First-principles data

formula  functional  theoretical minimum vertical gap between the valence and conduction bands [eV]
Ca3Fe2Si3O12 garnet  r2SCAN+U  2.88